Q: What does r²SCAN+rVV10 give for a 3-atom In cluster on the bare NiAl(110) surface (most stable structure located, not reacted with the substrate) (remark: this method missed its lab check)?
A: The E_b = [n E_adatom/slab − E_cluster/slab − (n − 1) E_slab]/n is 0.12 eV, the reaction energy for cluster(N) → cluster(N−1) + isolated adatom, all adsorbed is 0.24 eV and the cluster binding energy per atom with respect to atoms in vacuum (> 0 if bound) is 2.97 eV.

Q: What does rev-vdW-DF2 give for Sn_6 cluster on the bare buckled-dimer Si(100) surface in its p(2×2) cell (most stable structure located, not reacted with the substrate) (remark: the same calculation in r2SCAN+rVV10 missed its lab check; may include a change of the surface itself; a larger cell may hold a lower, longer shape; the flat form isn't level)?
A: The E_b = [n E_adatom/slab − E_cluster/slab − (n − 1) E_slab]/n is 0.32 eV and the reaction energy for cluster(N) → cluster(N−1) + isolated adatom, all adsorbed is -0.06 eV.

Q: What does PBEsol give for a 4-atom In cluster on bare wurtzite ZnO(10-10) (lowest form found, unreacted with the surface) (remark: the same calculation in r2SCAN+rVV10 missed its lab check)?
A: The E_b = [n E_adatom/slab − E_cluster/slab − (n − 1) E_slab]/n is -0.09 eV, the cluster binding energy per atom with respect to atoms in vacuum (> 0 if bound) is 2.37 eV and the fragmentation energy into adsorbed clusters of 2 and 2 atoms is 0.66 eV.

Task: estimate the PBEsol result for a 2-atom Zn cluster on the bare InP(110) surface (most stable structure located, not reacted with the substrate) (remark: the same calculation in r2SCAN+rVV10 missed its lab check; the intact adatom is only metastable).
Answer: E_b = [n E_adatom/slab − E_cluster/slab − (n − 1) E_slab]/n -0.04 eV and reaction energy for cluster(N) → cluster(N−1) + isolated adatom, all adsorbed -0.09 eV

Task: estimate the r²SCAN+rVV10 result for the Zn_2 cluster on a 1T-HfS₂ monolayer (most stable structure located, not reacted with the substrate) (remark: this method missed its lab check).
Answer: E_b = [n E_adatom/slab − E_cluster/slab − (n − 1) E_slab]/n 0.22 eV, reaction energy for cluster(N) → cluster(N−1) + isolated adatom, all adsorbed 0.43 eV, energy per atom relative to the bulk metal 1.29 eV and cluster binding energy per atom with respect to atoms in vacuum (> 0 if bound) 0.40 eV

Task: estimate the rev-vdW-DF2 result for Zn_6 cluster supported on a WS₂ monolayer (most stable structure located, not reacted with the substrate) (remark: the same calculation in r2SCAN+rVV10 missed its lab check; a larger cell may hold a lower, longer shape).
Answer: E_b = [n E_adatom/slab − E_cluster/slab − (n − 1) E_slab]/n 0.20 eV, reaction energy for cluster(N) → cluster(N−1) + isolated adatom, all adsorbed 0.45 eV, energy per atom relative to the bulk metal 0.75 eV, cluster binding energy per atom with respect to atoms in vacuum (> 0 if bound) 0.35 eV, fragmentation energy into adsorbed clusters of 4 and 2 atoms 0.54 eV and fragmentation energy into adsorbed clusters of 3 and 3 atoms 0.51 eV

Q: What does PBEsol give for a supported Co_2 cluster on bare m-ZrO₂(1̄11) (most stable structure located, not reacted with the substrate) (remark: the same calculation in r2SCAN+rVV10 missed its lab check; rests on an intact structure that is metastable against reacting with the surface)?
A: The E_b = [n E_adatom/slab − E_cluster/slab − (n − 1) E_slab]/n is 1.03 eV and the reaction energy for cluster(N) → cluster(N−1) + isolated adatom, all adsorbed is 2.06 eV.

Q: What does HSE06+D3(BJ)//r²SCAN+rVV10 give for a 2-atom Bi cluster on bare GaAs(110) (lowest form found, unreacted with the surface) (remark: the same calculation in r2SCAN+rVV10 missed its lab check)?
A: The E_b = [n E_adatom/slab − E_cluster/slab − (n − 1) E_slab]/n is 0.34 eV, the reaction energy for cluster(N) → cluster(N−1) + isolated adatom, all adsorbed is 0.68 eV and the cluster binding energy per atom with respect to atoms in vacuum (> 0 if bound) is 2.37 eV.